formula; system; functional; average effective coordination number of Al; average length of bonds to Al [Å]; average effective coordination number of Mg; average length of bonds to Mg [Å]; average effective coordination number of W; average length of bonds to W [Å]
(Mg, W)-codoped AlN in the rocksalt structure (25% and 8.33% of cation sites, respectively); stress-free, one quasi-random Al32Mg12W4N48 cell; r2SCAN+rVV10; 5.8; 2.036; 5.9; 2.133; 5.5; 1.997